Simulation summary

[DFT (r2SCAN)] TiRuP (P-62m), neutral Ti vacancy (V(Ti)), Ti-rich conditions: unrelaxed formation energy E_f = 2.88 eV, net magnetic moment change Δμ = 0.0 Bohr magnetons
[DFT (r2SCAN)] monoclinic yttrium oxytungstate, neutral O vacancy (V(O)), 4g site at (0.35, 0.02, 0.07), under O-rich conditions: unrelaxed formation energy E_f = 5.88 eV, net magnetic moment change Δμ = 0.0 Bohr magnetons
[DFT (r2SCAN)] V2GaC MAX phase, neutral Ga vacancy (Vac(Ga)), Ga-rich conditions: unrelaxed formation energy E_f = 2.47 eV, net magnetic moment change Δμ = 0.0 Bohr magnetons
[r2SCAN+rVV10] Al4Sb3As (P-43m), neutral Sb vacancy (V(Sb)), Sb-rich conditions: unrelaxed formation energy E_f = 4.55 eV
[DFT (r2SCAN)] YSc3O6 (P2_1/m), neutral Y vacancy (V(Y)), Y-rich conditions: unrelaxed formation energy E_f = 15.23 eV
[r2SCAN+rVV10] 1T-Ta2CS2 (P-3m1), neutral Ta vacancy, Ta-rich: unrelaxed formation energy E_f = 6.27 eV, net magnetic moment change Δμ = 0.0 Bohr magnetons
[r2SCAN+rVV10] Bi8Te9 (R-3m), neutral Te vacancy (V(Te)), 6c site (0, 0, 0.06), under Te-rich conditions: unrelaxed formation energy E_f = 1.91 eV, net magnetic moment change Δμ = 0.0 Bohr magnetons
[DFT (r2SCAN)] Cs2HgF4 (I4/mmm), neutral Cs vacancy (V(Cs)), Cs-rich conditions: unrelaxed formation energy E_f = 5.88 eV, net magnetic moment change Δμ = 0.9 Bohr magnetons
[DFT (r2SCAN)] AgCd2GaS4 (Pmn2_1), neutral Ag vacancy (V(Ag)), Ag-rich conditions: unrelaxed formation energy E_f = 1.58 eV
[DFT (r2SCAN)] Au3Zn (Cmce), neutral Zn vacancy (V(Zn)), Zn-rich conditions: unrelaxed formation energy E_f = 0.89 eV
[r2SCAN+rVV10] MgZnTeSe (R3m), neutral Se vacancy (V(Se)), Se-rich conditions: unrelaxed formation energy E_f = 4.75 eV, net magnetic moment change Δμ = 0.0 Bohr magnetons
[DFT (r2SCAN)] Cu3AsS4 (Pmn2_1), neutral Cu vacancy (V(Cu)), 4b lattice site, (x, y, z) = (0.25, 0.33, 0.5), Cu-rich chemical potential limit: unrelaxed formation energy E_f = 0.65 eV
[r2SCAN+rVV10] Al2SbAs (I-42d), neutral Al vacancy (V(Al)), Al-rich conditions: unrelaxed formation energy E_f = 4.04 eV
[DFT (r2SCAN)] ZrNiH3 (Cmcm), neutral Zr vacancy (V(Zr)), Zr-rich conditions: unrelaxed formation energy E_f = 3.94 eV
[DFT (r2SCAN)] ζ-dimanganese nitride, neutral Mn vacancy (V(Mn)), Mn-rich conditions: unrelaxed formation energy E_f = 1.59 eV, net magnetic moment change Δμ = 4.2 Bohr magnetons
[DFT (r2SCAN)] YbTl (Pm-3m), neutral Yb vacancy, Yb-rich: unrelaxed formation energy E_f = 1.83 eV, net magnetic moment change Δμ = 0.0 Bohr magnetons
[DFT (r2SCAN)] Y2Cu2O5 (Pnma), neutral Y vacancy, Y-rich: unrelaxed formation energy E_f = 14.28 eV, net magnetic moment change Δμ = 3 Bohr magnetons
[DFT (r2SCAN)] Mg2Co2AgZn5 (P4/mbm), neutral Co vacancy (V(Co)), Co-rich conditions: unrelaxed formation energy E_f = 0.19 eV, net magnetic moment change Δμ = 1.6 Bohr magnetons
[r2SCAN+rVV10] Ba2Sb3 (P21/c), neutral Sb vacancy, site 4e at 0.41 0.71 0.67, Sb-rich: unrelaxed formation energy E_f = 1.54 eV, net magnetic moment change Δμ = 1 Bohr magnetons
[DFT (r2SCAN)] YPd2Si2 (I4/mmm), neutral Pd vacancy (V(Pd)), Pd-rich conditions: unrelaxed formation energy E_f = 2.07 eV, net magnetic moment change Δμ = 0.0 Bohr magnetons
[DFT (r2SCAN)] HfMn2Pt9 (P4/mmm), neutral Pt vacancy (V(Pt)), 1c site (0.5, 0.5, 0), under Pt-rich conditions: unrelaxed formation energy E_f = 1.96 eV, net magnetic moment change Δμ = -0.3 Bohr magnetons
[DFT (r2SCAN)] La3Ni2B2N3 (I4/mmm), neutral La vacancy (V(La)), 4e (0, 0, 0.37), La-rich environment: unrelaxed formation energy E_f = 4.83 eV, net magnetic moment change Δμ = 0.0 Bohr magnetons
[DFT (r2SCAN)] Ga7AlAs8 (F-43m), neutral As vacancy (V(As)), 16e (0.88, 0.88, 0.88), As-rich environment: unrelaxed formation energy E_f = 4.22 eV, net magnetic moment change Δμ = 0.9 Bohr magnetons
[DFT (r2SCAN)] ZrOsP (P-62m), neutral Zr vacancy (V(Zr)), Zr-rich conditions: unrelaxed formation energy E_f = 3.65 eV, net magnetic moment change Δμ = 0.0 Bohr magnetons
[DFT (r2SCAN)] FeRh4CuIn2 (P4/mmm), neutral Rh vacancy, Rh-rich: unrelaxed formation energy E_f = 1.24 eV, net magnetic moment change Δμ = -0.8 Bohr magnetons
[DFT (r2SCAN)] CaGd4O7 (P-1), neutral O vacancy (V(O)), 2i site at (0.44, 0.02, 0.72), O-rich conditions: unrelaxed formation energy E_f = 6.63 eV, net magnetic moment change Δμ = 0.0 Bohr magnetons
[DFT (r2SCAN)] rhombohedral boron carbide, neutral B vacancy (V(B)), 18h position, fractional coordinates 0.17, 0.83, 0.14, under boron-rich conditions: unrelaxed formation energy E_f = 5.43 eV, net magnetic moment change Δμ = 1 Bohr magnetons
[DFT (r2SCAN)] W3Mo (P4/mmm), neutral Mo vacancy (V(Mo)), Mo-rich conditions: unrelaxed formation energy E_f = 3.62 eV, net magnetic moment change Δμ = 0.0 Bohr magnetons
[DFT (r2SCAN)] WCoP (Pnma), neutral Co vacancy, Co-rich: unrelaxed formation energy E_f = 1.31 eV, net magnetic moment change Δμ = 0.0 Bohr magnetons
[DFT (r2SCAN)] NdNi2Al3 (P6/mmm), neutral Ni vacancy (V(Ni)), Ni-rich conditions: unrelaxed formation energy E_f = 1.48 eV, change in the non-4f part of the net moment = 0.0 Bohr magnetons
[r2SCAN+rVV10] MgHgTe2 (R3m), neutral Hg vacancy (V(Hg)), Hg-rich conditions: unrelaxed formation energy E_f = 2.31 eV, net magnetic moment change Δμ = 0.0 Bohr magnetons
[DFT (r2SCAN)] MgZrN2 (I4_1/amd), neutral Mg vacancy (V(Mg)), Mg-rich conditions: unrelaxed formation energy E_f = 6.65 eV